| formula | space group | case | method | result | observed |
|---|---|---|---|---|---|
| alpha-quartz SiO2 | P3221 | +1% biaxial strain in the (0001) plane, other dimensions held | r2SCAN | electron band mass 0.50 m_e | SiO2 (amorphous): electron mass 0.5 m_e (film, tunnelling effective mass, thermally grown thin oxide, Fowler-Nordheim tunnelling) |
| Sm2CoZn4Sn | Cmcm | - | PBE | lattice parameter along the a axis 4.413 angstrom; unit cell dimension b 16.05 angstrom; unit-cell edge length c 9.038 angstrom | - |